Calculated properties

* elementary step SiH$_4$* → SiH$_3$* + H* on δ-phase Ni$_2$Si(100) in the b < a < c axis setting (Ni termination) with Si pre-adsorbed at 13.4 per nm², slab cell with a surface area of 1.05 nm²: RPBE//rev-vdW-DF2 (remark: the surface itself rearranges) reverse activation energy relative to the separately adsorbed products 2.03 eV, saddle-point energy with respect to the gaseous reactant 0.83 eV
* SiH$_4$* → SiH$_3$* + H* on Co/Si-terminated CoSi(100) with 1.3 iPr-amd per nm², 1.56 nm² cell, iPr-amd: N,N'-diisopropylacetamidinate: optB88-vdW//rev-vdW-DF2 (remark: the same calculation in rev-vdW-DF2 missed its lab check on clean surfaces' barriers; the saddle has no imaginary mode on a rigid slab; the saddle is mainly another motion than the bond's breaking) reverse activation energy relative to the separately adsorbed products 0.41 eV, saddle-point energy with respect to the gaseous reactant -1.01 eV
* reaction H2O* + O* → 2 OH* on Si-terminated Mo3Si(110) precovered with 11.8 O per nm², slab cell with a surface area of 1.35 nm²: RPBE//rev-vdW-DF2 (remark: the surface itself rearranges; the layer has a lower arrangement that the search missed; the layer rearranges into a higher form than its reference, and a lower one may exist; the top lies below the separated reactants or products) reverse activation energy relative to the separately adsorbed products 1.25 eV
* surface reaction SiH$_2$Cl$_2$* → SiHCl$_2$* + H* on silicon-terminated tetragonal WSi$_2$(112) precovered with 4.8 CH$_3$/nm², slab cell with a surface area of 1.24 nm²: r2SCAN+rVV10//rev-vdW-DF2 (remark: the same calculation in rev-vdW-DF2 missed its lab check on clean surfaces' barriers; the surface itself rearranges; the layer rearranges into a higher form than its reference, and a lower one may exist; the saddle is mainly another motion than the bond's breaking) reverse activation energy relative to the separately adsorbed products 1.42 eV
* reaction Si2H6* → 2 SiH3* on Ir(111) precovered with 2.5 Me-amd per nm², 1.61 nm² cell, Me-amd: N,N'-dimethylacetamidinate: rev-vdW-DF2 (remark: this method missed its lab check on clean surfaces' barriers; a bond is so stretched that an adsorbate may be little more than its pieces; the path may rise further; only an estimate, as no saddle converged) reverse activation energy relative to the separately adsorbed products 4.22 eV
* bond-breaking step HCHO* → HCO* + hydrogen adatom on ruthenium (0001) with a preadsorbed CH$_2$CHCHCH$_2$ density of 2.0 nm⁻², slab cell with a surface area of 1.02 nm²: RPBE//rev-vdW-DF2 (remark: an adsorbed state may be short-lived) reverse activation energy relative to the separately adsorbed products 0.64 eV